Computed values

We ran r²SCAN on a Ga atom (bonded to 6 O; 3.44 Å from the defect) at interstitial H (charge -1; as H on metal; nearest metals Ga at 1.6 Å, Zn at 1.8 Å, Ga at 2.8 Å, Ga at 2.9 Å and Ga at 3.0 Å) in amorphous In-Ga-Zn oxide (In:Ga:Zn = 1:4:1) (remark: not checked against measurements; a learned potential made the glass; usually not the lowest form at this charge; without the cell's charged background, about 0.2 eV higher per unit of positive charge; with the core hole its sign may differ) and found that its Ga 1s binding energy shift without final-state effects, relative to the Ga average in the defect-free film is -0.11 eV and its Ga 1s BE shift (initial state only, same atom, defective minus pristine) is -0.07 eV. We ran r²SCAN on a Ga atom (bonded to 4 O; to 5 O without the defect; 1.45 Å from the defect) at an O vacancy (charge 0; the missing O was bonded to 3 Ga; nearest metals Ga at 1.4 Å, Ga at 2.2 Å, Ga at 2.8 Å, Zn at 3.3 Å and Ga at 3.3 Å) in amorphous Ga-Zn oxide (Ga:Zn = 2:1) (remark: not checked against measurements; a learned potential made the glass; with the core hole its sign may differ) and found that its Ga 1s binding energy shift without final-state effects, relative to the Ga average in the defect-free film is 0.03 eV and its Ga 1s BE shift (initial state only, same atom, defective minus pristine) is -0.44 eV. When a Ga atom (bonded to 4 O; 3.68 Å from the defect) at an O vacancy with one H 3.4 Å away (charge +1; as H on metal; the missing O was bonded to 1 In and 3 Ga; the metals nearest to the vacant site are Ga at 1.8 Å, Ga at 2.0 Å, Ga at 2.2 Å, In at 2.7 Å and Ga at 3.3 Å) in amorphous oxide of In and Ga in the atomic ratio 1:2 is calculated with r²SCAN (remark: not checked against measurements; a learned potential made the glass; without the cell's charged background, about 0.2 eV higher per unit of positive charge; with the core hole its sign may differ), the Ga 1s binding energy shift without final-state effects, relative to the Ga average in the defect-free film is 0.20 eV and the Ga 1s BE shift (initial state only, same atom, defective minus pristine) is -0.11 eV. We ran r²SCAN on a Ga atom (bonded to 5 O; 2.39 Å from the defect) at interstitial H (charge +1; as a hydroxyl; nearest metals Ga at 2.4 Å, In at 2.5 Å, Zn at 2.6 Å, Zn at 2.7 Å and In at 3.2 Å) in amorphous In-Ga-Zn oxide (In:Ga:Zn = 2:1:3) (remark: not checked against measurements; a learned potential made the glass; includes a lasting rearrangement of the glass; without the cell's charged background, about 0.2 eV higher per unit of positive charge; with the core hole its sign may differ) and found that its Ga 1s binding energy shift without final-state effects, relative to the Ga average in the defect-free film is 0.04 eV and its Ga 1s BE shift (initial state only, same atom, defective minus pristine) is 0.15 eV. When a Ga atom (bonded to 5 O; 3.12 Å from the defect) at interstitial H (charge -1; as H on metal; nearest metals In at 1.9 Å, In at 1.9 Å, In at 2.8 Å, Ga at 3.0 Å and Ga at 3.1 Å) in amorphous In-Ga-Zn oxide (In:Ga:Zn = 2:3:1) is calculated with r²SCAN (remark: not checked against measurements; a learned potential made the glass; usually not the lowest form at this charge; includes a lasting rearrangement of the glass; without the cell's charged background, about 0.2 eV higher per unit of positive charge; with the core hole its sign may differ), the Ga 1s binding energy shift without final-state effects, relative to the Ga average in the defect-free film is -0.02 eV and the Ga 1s BE shift (initial state only, same atom, defective minus pristine) is 0.02 eV. When a Ga atom (bonded to 4 O; 3.32 Å from the defect) at an O vacancy holding one H (charge -1; as H on metal; the missing O was bonded to 3 Ga; nearest metals Ga at 1.5 Å, Ga at 1.7 Å, Ga at 2.0 Å, Ga at 3.1 Å and Ga at 3.3 Å) in Ga₂O₃ in the amorphous state is calculated with r²SCAN (remark: not checked against measurements; a learned potential made the glass; metals trap two of the electrons; without the cell's charged background, about 0.2 eV higher per unit of positive charge; with the core hole its sign may differ), the Ga 1s binding energy shift without final-state effects, relative to the Ga average in the defect-free film is 0.07 eV and the Ga 1s BE shift (initial state only, same atom, defective minus pristine) is -0.10 eV. When a Ga atom (bonded to 4 O; 2.53 Å from the defect) at interstitial H (charge -1; as H on metal; nearest metals In at 1.7 Å, Ga at 2.5 Å, Ga at 3.1 Å, Ga at 3.1 Å and In at 3.2 Å) in amorphous 1:2:1 indium-gallium-zinc oxide is calculated with r²SCAN (remark: not checked against measurements; a learned potential made the glass; usually not the lowest form at this charge; without the cell's charged background, about 0.2 eV higher per unit of positive charge; with the core hole its sign may differ), the Ga 1s binding energy shift without final-state effects, relative to the Ga average in the defect-free film is -0.11 eV and the Ga 1s BE shift (initial state only, same atom, defective minus pristine) is -0.11 eV. When a Ga atom (bonded to 4 O; 3.89 Å from the defect) at an O vacancy (charge +2; the missing O was bonded to 1 In and 2 Zn; nearest metals Zn at 2.0 Å, In at 2.2 Å, Zn at 2.4 Å, Ga at 2.7 Å and Ga at 2.7 Å) in InGaZnO₄ in the amorphous state is calculated with r²SCAN (remark: not checked against measurements; a learned potential made the glass; without the cell's charged background, about 0.2 eV higher per unit of positive charge; with the core hole its sign may differ), the Ga 1s binding energy shift without final-state effects, relative to the Ga average in the defect-free film is 0.24 eV and the Ga 1s BE shift (initial state only, same atom, defective minus pristine) is -0.14 eV. When a Ga atom (bonded to 5 O; 3.07 Å from the defect) at an O vacancy (charge +2; the missing O was bonded to 2 In and 1 Zn; nearest metals In at 1.7 Å, In at 2.4 Å, Zn at 2.8 Å, Ga at 3.1 Å and Zn at 3.5 Å) in amorphous 2:1:2 indium-gallium-zinc oxide is calculated with r²SCAN (remark: not checked against measurements; a learned potential made the glass; without the cell's charged background, about 0.2 eV higher per unit of positive charge; with the core hole its sign may differ), the Ga 1s binding energy shift without final-state effects, relative to the Ga average in the defect-free film is 0.26 eV and the Ga 1s BE shift (initial state only, same atom, defective minus pristine) is 0.31 eV. When a Ga atom (bonded to 4 O; 2.66 Å from the defect) at an O vacancy holding two H (charge +2; as one H on metal and a hydroxyl; the missing O was bonded to 3 Ga; nearest metals Ga at 1.9 Å, Ga at 1.9 Å, Ga at 3.1 Å, Ga at 3.8 Å and Ga at 3.9 Å) in amorphous oxide of In and Ga in the atomic ratio 1:5 is calculated with r²SCAN (remark: not checked against measurements; a learned potential made the glass; without the cell's charged background, about 0.2 eV higher per unit of positive charge; with the core hole its sign may differ), the Ga 1s binding energy shift without final-state effects, relative to the Ga average in the defect-free film is 0.58 eV and the Ga 1s BE shift (initial state only, same atom, defective minus pristine) is 0.08 eV. When a Ga atom (bonded to 4 O; 3.95 Å from the defect) at interstitial H (charge -1; as H on metal; nearest metals Zn at 1.7 Å, Zn at 1.9 Å, Zn at 2.0 Å, Zn at 3.1 Å and Zn at 3.4 Å) in amorphous 1:3:6 indium-gallium-zinc oxide is calculated with r²SCAN (remark: not checked against measurements; a learned potential made the glass; usually not the lowest form at this charge; includes a lasting rearrangement of the glass; without the cell's charged background, about 0.2 eV higher per unit of positive charge; with the core hole its sign may differ), the Ga 1s binding energy shift without final-state effects, relative to the Ga average in the defect-free film is 0.27 eV and the Ga 1s BE shift (initial state only, same atom, defective minus pristine) is 0.18 eV.